Calculated properties

Formula; Symmetry; Functional; Result
Pb3CdSe4; R-3m; r²SCAN+rVV10; "theoretical density 8.00 g/cm^3; energy relative to the most stable decomposition products 24 meV atom⁻¹; cohesive energy of the solid 3.34 eV per atom"
rhombohedral CoF6Ra; R-3m, #166; r²SCAN+U; "theoretical density 5.77 g/cm^3; energy relative to the most stable decomposition products -90 meV atom⁻¹"